{"compound": "Mn2(CO)10/α-cristobalite SiO2(101), single-silanol density 4.9 nm⁻²", "system": "undissociated, 0.61 molecules/nm²", "method": "r2SCAN+rVV10", "shortest O-H···O hydrogen bond length, from surface H to acceptor O [angstrom]": 2.04, "largest change in Mn-C bond length on adsorption [angstrom]": -0.013}
{"compound": "Si(nPr)(OMe)3 adsorbed on β-Si3N4(0001) with 6.0 NH2 and 6.0 NH per nm²", "system": "coverage 0.67 per nm², intact", "method": "r2SCAN+rVV10", "length of the shortest N-H···O H-bond, measured from the surface H atom to the acceptor [angstrom]": 2.12}
{"compound": "Ni(CO)4 adsorbed on hydroxylated α-Al2O3(0001), with 15.3 bridging OH per nm²", "system": "coverage 0.73 per nm², intact", "method": "r2SCAN+rVV10", "shortest O-H···O hydrogen bond length, from surface H to acceptor O [angstrom]": 2.19, "largest change in Ni-C bond length on adsorption [angstrom]": 0.011}
{"compound": "Si(nPr)Cl3 adsorbed on TiN(111), with a full layer of O in the places of the next N, and H on one O in three", "system": "undissociated, 1.08 molecules/nm²", "method": "r2SCAN+rVV10", "remark": "an idealized termination", "length of the shortest O-H···Cl H-bond, measured from the surface H atom to the acceptor [angstrom]": 2.42}